Computed values

[DFT (PBEsol)] MoS3Se3W2, substitutional bromine on the sulfur site (site 2 of 3) in a sheet, 1 in 9: net spin magnetisation per cell = 1 μ_B, largest single-site spin moment (m_max) = 0.320 μ_B
[DFT (PBEsol)] trinickel tetrasulfide (Ni3S4) (I4_1/amd, no. 141), neutral nickel vacancy defect (4-fold site), 28-atom cell, Ni-rich: E_f = 1.55 eV
[MACE-MPA-0+D3(BJ) (machine-learned potential)] hafnium oxysulfide (HfOS) (P2_13, no. 198), (001)-oriented surface, 8.4 Å film: surface energy σ = 1.80 J m-2
[HSE06@PBE] β-silicon nitride (P6_3/m, no. 176), (0001)-oriented surface, 4.4 Å film: calculated band gap = 2.62 eV [lab value: bulk Si3N4 (amorphous): band gap 5.0 eV (approximate value)]
[DFT (PBEsol)] N3NbTa2 (P-62m, no. 189): unit-cell edge length a = 5.184 Å, c-axis length = 2.895 Å, D_calc = 12.25 g/cm³, mean nearest-neighbor separation = 2.082 Å, minimum atomic pair distance r_min = 2.046 Å
[PBE0@PBE] 2H-aluminum phosphide, (11-20)-oriented surface, 3.9 Å film: VBM depth below vacuum = 6.86 eV
[PBE+D3(BJ)] WMoSe2Te2 (Imm2): unit-cell edge length a = 3.389 Å, cell length b = 26.75 Å, c-axis length = 5.843 Å
[DFT (PBE)] HfPdSi (Pnma, no. 62), neutral palladium vacancy defect, 24-atom cell, from the pure elements: E_f = 2.70 eV